DFT results

When tetragonal Mo5Si3 (100) with a CrB-type NiB (111) overlayer is calculated with r2SCAN+rVV10, the work of separation is 4.14 J/m², the shortest distance across is 2.15 Å and the contact potential is 1.08 eV. We ran r2SCAN+rVV10 with HSE06 band edges on PdSe2 on PtS2 (remark: this method failed a lab check: barrier for holes) and found that its hole barrier from the lower sheet into the upper is -0.820 eV.